* AgCu<sub>4</sub> (101) surface (#123), 10.6 Å film: PBEsol average DOS within approximately ±0.2 eV of the Fermi level 0.325 states/eV per atom
* Au<sub>4</sub>Si (#20): r²SCAN+SOC average DOS within approximately ±0.2 eV of the Fermi level 0.106 states/eV per atom
* Mg<sub>2</sub>Rh, (110) slab, about 11 Å thick, with Al for the outermost Mg: PBEsol average DOS within approximately ±0.2 eV of the Fermi level 0.601 states/eV per atom
* Hf<sub>3</sub>VAl<sub>2</sub>C<sub>2</sub> (11-20) surface (#156), 4.7 Å film: PBEsol average DOS within approximately ±0.2 eV of the Fermi level 0.739 states/eV per atom
* La<sub>3</sub>GeS<sub>2</sub> (#164): PBEsol average DOS within approximately ±0.2 eV of the Fermi level 0.535 states/eV per atom, Hill-averaged shear modulus G<sub>H</sub> 38.78 GPa, aggregate Young's modulus Y (VRH) 98.90 GPa, elastic stiffness coefficient c<sub>11</sub> 124.8 GPa, elastic stiffness coefficient c<sub>12</sub> 42.87 GPa, elastic stiffness coefficient c<sub>13</sub> 57.32 GPa
* UBi<sub>2</sub> (001) surface (#129), 8.8 Å film: HSE06 (remark: not the ground state) average DOS within approximately ±0.2 eV of the Fermi level 0.535 states/eV per atom, DOS spin polarization near E<sub>F</sub> -10.65 %, largest local magnetic moment (spin contribution) 2.600 μB
* ZrAuZn<sub>2</sub> (#225): TM average DOS within approximately ±0.2 eV of the Fermi level 0.494 states/eV per atom, average Fermi velocity 4.528 10⁵ m/s
* SrPdZnSn<sub>2</sub>, (100) slab, about 9 Å thick (on the ordered crystal's own axes), with Au for the outermost Pd: PBEsol average DOS within approximately ±0.2 eV of the Fermi level 0.473 states/eV per atom
* BaNiCu<sub>2</sub> (11-20) surface (#160), 4.2 Å film: HSE06 average DOS within approximately ±0.2 eV of the Fermi level 0.411 states/eV per atom
* Mg<sub>2</sub>RhAu (#123): PBEsol average DOS within approximately ±0.2 eV of the Fermi level 0.293 states/eV per atom, average Fermi velocity 6.469 10⁵ m/s, Hill-averaged shear modulus G<sub>H</sub> 48.44 GPa, aggregate Young's modulus Y (VRH) 126.9 GPa, elastic stiffness coefficient c<sub>11</sub> 141.0 GPa, elastic stiffness coefficient c<sub>12</sub> 104.7 GPa
* Nb<sub>2</sub>MoZn (#123): PBEsol average DOS within approximately ±0.2 eV of the Fermi level 0.498 states/eV per atom, average Fermi velocity 4.277 10⁵ m/s, Hill-averaged shear modulus G<sub>H</sub> 78.35 GPa, aggregate Young's modulus Y (VRH) 206.6 GPa, elastic stiffness coefficient c<sub>11</sub> 308.6 GPa, elastic stiffness coefficient c<sub>12</sub> 143.6 GPa
* Hf<sub>4</sub>IrAu (110) surface (#123), 9.1 Å film: r²SCAN+D3(BJ) average DOS within approximately ±0.2 eV of the Fermi level 0.714 states/eV per atom
* Hf<sub>2</sub>Zr<sub>2</sub>C<sub>3</sub> (001) surface (#2), 5.6 Å film: r²SCAN+SOC average DOS within approximately ±0.2 eV of the Fermi level 0.719 states/eV per atom
* Sc2TeSe (P-6m2): HISS average DOS within approximately ±0.2 eV of the Fermi level 0.395 states/eV per atom, average Fermi velocity 4.175 10⁵ m/s
* ScZr2Zn5 (I4/mmm), (100) surface, 4.4 Å film: HISS average DOS within approximately ±0.2 eV of the Fermi level 0.716 states/eV per atom
* WRu<sub>2</sub>Ga (110) surface (#123), 4.2 Å film: r²SCAN+SOC average DOS within approximately ±0.2 eV of the Fermi level 0.759 states/eV per atom
* YZnGa<sub>3</sub> (100) surface (#107), 6.2 Å film: HSE06 (remark: doubtful) average DOS within approximately ±0.2 eV of the Fermi level 0.475 states/eV per atom
* Cs<sub>2</sub>IrClBr<sub>5</sub> (#107): BEEF-vdW average DOS within approximately ±0.2 eV of the Fermi level 0.792 states/eV per atom, DOS spin polarization near E<sub>F</sub> -82.50 %, largest local magnetic moment (spin contribution) 0.589 μB
* Nb<sub>2</sub>Co<sub>3</sub>Al (10-10) surface (#194), 12.6 Å film: PBEsol average DOS within approximately ±0.2 eV of the Fermi level 1.252 states/eV per atom
* C40 NbGe<sub>2</sub> (0001) surface, 9.0 Å film: PBEsol average DOS within approximately ±0.2 eV of the Fermi level 0.851 states/eV per atom
* Nb<sub>3</sub>W<sub>2</sub>Mo<sub>2</sub> (#166): optPBE-vdW average DOS within approximately ±0.2 eV of the Fermi level 0.540 states/eV per atom
* HfRhCuZn (110) surface (#216), 6.6 Å film: r²SCAN+SOC average DOS within approximately ±0.2 eV of the Fermi level 0.631 states/eV per atom
* BaCo<sub>2</sub>B<sub>2</sub> (100) surface (#139), 12.6 Å film: r²SCAN+rVV10 average DOS within approximately ±0.2 eV of the Fermi level 0.517 states/eV per atom
* MoRu<sub>2</sub>Ni (#44): HSE06 average DOS within approximately ±0.2 eV of the Fermi level 0.892 states/eV per atom, average Fermi velocity 4.187 10⁵ m/s
* Sr<sub>2</sub>P (#166): PBEsol average DOS within approximately ±0.2 eV of the Fermi level 0.548 states/eV per atom, average Fermi velocity 3.249 10⁵ m/s
* ScW (110) surface (#129), 9.1 Å film: HISS average DOS within approximately ±0.2 eV of the Fermi level 0.547 states/eV per atom
* Mg<sub>3</sub>Pt<sub>7</sub>, (100) slab, about 14 Å thick ({110} on the underlying cubic axes), with Zn for the outermost Mg: PBEsol average DOS within approximately ±0.2 eV of the Fermi level 0.690 states/eV per atom
* Ba<sub>2</sub>InTe<sub>4</sub> (100) surface (#11), 7.8 Å film: SCAN+rVV10 average DOS within approximately ±0.2 eV of the Fermi level 0.094 states/eV per atom
* Nb<sub>2</sub>RuCo<sub>3</sub> (10-10) surface (#194), 4.1 Å film: HSE06 average DOS within approximately ±0.2 eV of the Fermi level 0.457 states/eV per atom, DOS spin polarization near E<sub>F</sub> 31.08 %, largest local magnetic moment (spin contribution) 2.123 μB
* Ni2ZrGe2 (P4/nmm), (100) surface, 5.7 Å film: r2SCAN average DOS within approximately ±0.2 eV of the Fermi level 0.707 states/eV per atom
* HfPdAgAl (#216): HSE06 average DOS within approximately ±0.2 eV of the Fermi level 0.294 states/eV per atom, average Fermi velocity 6.438 10⁵ m/s
* MgZrPdCu (110) surface (#216), 13.6 Å film: PBEsol average DOS within approximately ±0.2 eV of the Fermi level 0.769 states/eV per atom